Formula; Space group; Functional; Result
Rh2AuIn; P4/mmm; DFT-r2SCAN; "unscreened plasma energy of free electrons 4.58 eV; plasmonic quality −ε1/ε2 at 633 nm 0.22; sunlight absorbed by an opaque piece 39 %; daylight through a 10 nm film 24 %; width of hyperbolic range 0.00 eV; mean interband ε2 from 800 to 2500 nm 35"
Li4SrIn8; I4/mmm; DFT-r2SCAN; "unscreened plasma energy of free electrons 4.80 eV; least unscreened plasma energy over polarisations 4.19 eV; lowest plasmon 11.27 eV; plasmonic quality −ε1/ε2 at 633 nm 0.66; sunlight absorbed by an opaque piece 26 %; daylight through a 10 nm film 18 %"
Mn4NiIrAl2; P-4m2; DFT-r2SCAN; "unscreened plasma energy of free electrons 3.98 eV; least unscreened plasma energy over polarisations 2.89 eV; lowest plasmon 17.07 eV; sunlight absorbed by an opaque piece 48 %; daylight through a 10 nm film 28 %; width of hyperbolic range 0.00 eV"
Zr3Ag2Zn4; P-3m1; DFT-r2SCAN; "unscreened plasma energy of free electrons 2.81 eV; lowest plasmon 13.89 eV; sunlight absorbed by an opaque piece 43 %; daylight through a 10 nm film 24 %; width of hyperbolic range 0.00 eV; mean interband ε2 from 800 to 2500 nm 40"
Sr2Ru2Ga3; C2/m; DFT-r2SCAN; "unscreened plasma energy of free electrons 3.18 eV; least unscreened plasma energy over polarisations 1.89 eV; lowest plasmon 13.22 eV; plasmonic quality −ε1/ε2 at 633 nm 0.30; sunlight absorbed by an opaque piece 47 %; daylight through a 10 nm film 37 %"
Y2PdGe3; Fmmm; DFT-r2SCAN; "unscreened plasma energy of free electrons 3.23 eV; least unscreened plasma energy over polarisations 2.85 eV; lowest plasmon 15.35 eV; sunlight absorbed by an opaque piece 50 %; daylight through a 10 nm film 23 %; width of hyperbolic range 0.00 eV"
Mg2Ag2Zn; C2/m; DFT-r2SCAN; "unscreened plasma energy of free electrons 7.67 eV; least unscreened plasma energy over polarisations 7.11 eV; lowest plasmon 9.79 eV; plasmonic quality −ε1/ε2 at 633 nm 0.54; sunlight absorbed by an opaque piece 23 %; daylight through a 10 nm film 19 %"
TiAgZn4; P4/mmm; DFT-r2SCAN; "unscreened plasma energy of free electrons 5.01 eV; least unscreened plasma energy over polarisations 3.82 eV; lowest plasmon 13.28 eV; sunlight absorbed by an opaque piece 38 %; daylight through a 10 nm film 18 %; width of hyperbolic range 0.00 eV"
β-Ta2N; -; DFT-r2SCAN; "unscreened plasma energy of free electrons 4.02 eV; least unscreened plasma energy over polarisations 3.28 eV; lowest plasmon 21.26 eV; sunlight absorbed by an opaque piece 47 %; daylight through a 10 nm film 20 %; width of hyperbolic range 0.00 eV"
Ni2Te; P-3m1; r2SCAN+rVV10; "unscreened plasma energy of free electrons 3.85 eV; least unscreened plasma energy over polarisations 1.45 eV; lowest plasmon 16.85 eV; plasmonic quality −ε1/ε2 at 633 nm 0.03; sunlight absorbed by an opaque piece 45 %; daylight through a 10 nm film 30 %"
HfNi15Sn4; P4/mmm; DFT-r2SCAN; "unscreened plasma energy of free electrons 1.95 eV; least unscreened plasma energy over polarisations 1.56 eV; lowest plasmon 16.38 eV; plasmonic quality −ε1/ε2 at 633 nm 0.55; sunlight absorbed by an opaque piece 36 %; daylight through a 10 nm film 26 %"
Ca2Cu3GaGe4; P-4m2; DFT-r2SCAN; "unscreened plasma energy of free electrons 4.85 eV; least unscreened plasma energy over polarisations 2.05 eV; lowest plasmon 14.74 eV; sunlight absorbed by an opaque piece 44 %; daylight through a 10 nm film 26 %; width of hyperbolic range 0.13 eV"
Pd2CuAl3; P4/mmm; DFT-r2SCAN; "unscreened plasma energy of free electrons 7.01 eV; least unscreened plasma energy over polarisations 6.09 eV; lowest plasmon 17.80 eV; plasmonic quality −ε1/ε2 at 633 nm 0.35; sunlight absorbed by an opaque piece 32 %; daylight through a 10 nm film 32 %"
ScCr2Al4; I4/mmm; DFT-r2SCAN; "unscreened plasma energy of free electrons 2.70 eV; least unscreened plasma energy over polarisations 1.36 eV; lowest plasmon 16.02 eV; sunlight absorbed by an opaque piece 48 %; daylight through a 10 nm film 21 %; width of hyperbolic range 0.07 eV"
Ti3Cu2; I4/mmm; DFT-r2SCAN; "unscreened plasma energy of free electrons 3.81 eV; least unscreened plasma energy over polarisations 2.93 eV; lowest plasmon 15.59 eV; sunlight absorbed by an opaque piece 42 %; daylight through a 10 nm film 21 %; width of hyperbolic range 0.00 eV"
Y5HfSb6; C2/m; r2SCAN+rVV10; "unscreened plasma energy of free electrons 3.09 eV; least unscreened plasma energy over polarisations 2.99 eV; lowest plasmon 15.27 eV; sunlight absorbed by an opaque piece 60 %; daylight through a 10 nm film 31 %; width of hyperbolic range 0.00 eV"
NbPt2Se3; P21/m; r2SCAN+rVV10; "unscreened plasma energy of free electrons 2.39 eV; least unscreened plasma energy over polarisations 1.14 eV; lowest plasmon 19.31 eV; sunlight absorbed by an opaque piece 57 %; daylight through a 10 nm film 29 %; width of hyperbolic range 0.04 eV"
LaScPd2Si2; P-3m1; DFT-r2SCAN; "unscreened plasma energy of free electrons 4.10 eV; least unscreened plasma energy over polarisations 3.76 eV; lowest plasmon 13.60 eV; sunlight absorbed by an opaque piece 52 %; daylight through a 10 nm film 33 %; width of hyperbolic range 0.00 eV"
AgAu7Ga2Sb2; I4/mmm; DFT-r2SCAN; "unscreened plasma energy of free electrons 6.00 eV; least unscreened plasma energy over polarisations 3.12 eV; plasmonic quality −ε1/ε2 at 633 nm 1.2; sunlight absorbed by an opaque piece 21 %; daylight through a 10 nm film 26 %; width of hyperbolic range 0.00 eV"
Sr2Ag4SnBi3; P-4m2; r2SCAN+rVV10; "unscreened plasma energy of free electrons 3.55 eV; least unscreened plasma energy over polarisations 1.68 eV; lowest plasmon 11.26 eV; sunlight absorbed by an opaque piece 46 %; daylight through a 10 nm film 32 %; width of hyperbolic range 0.39 eV"
MnGe; P6/mmm; DFT-r2SCAN; "unscreened plasma energy of free electrons 4.50 eV; least unscreened plasma energy over polarisations 3.22 eV; lowest plasmon 18.32 eV; sunlight absorbed by an opaque piece 46 %; daylight through a 10 nm film 23 %; width of hyperbolic range 0.00 eV"
Ca2YPt; Amm2; DFT-r2SCAN; "unscreened plasma energy of free electrons 3.10 eV; least unscreened plasma energy over polarisations 2.30 eV; lowest plasmon 10.38 eV; plasmonic quality −ε1/ε2 at 633 nm 0.90; sunlight absorbed by an opaque piece 37 %; daylight through a 10 nm film 46 %"
Sc3Nb; I4/mmm; DFT-r2SCAN; "unscreened plasma energy of free electrons 2.45 eV; least unscreened plasma energy over polarisations 2.27 eV; lowest plasmon 6.71 eV; plasmonic quality −ε1/ε2 at 633 nm 0.33; sunlight absorbed by an opaque piece 39 %; daylight through a 10 nm film 27 %"
La2TiIr3P4; P-4m2; DFT-r2SCAN; "unscreened plasma energy of free electrons 2.93 eV; least unscreened plasma energy over polarisations 0.65 eV; lowest plasmon 16.98 eV; sunlight absorbed by an opaque piece 51 %; daylight through a 10 nm film 30 %; width of hyperbolic range 0.00 eV"